Calculated properties

- Y11Rh4In9 (Cmmm): r²SCAN (remark: metallic, and in good metals electrons carry most of the heat) Debye sound velocity 2.58 km s⁻¹, max. P-wave velocity V$_{P}$ over all directions 4.36 km s⁻¹, slowest speed of sound in any crystal direction 1.99 km s⁻¹, characteristic acoustic impedance of the polycrystalline material 29.0 MRayl, Cahill's glass limit of the phonon thermal conductivity at 300 K 0.56 W m-1 K-1